Computed values

Task: estimate the PBEsol result for the (10-10) surface of AlTi2 [P-62m] (4.3 Å thick).
Answer: surface energy per unit area 1.85 J m-2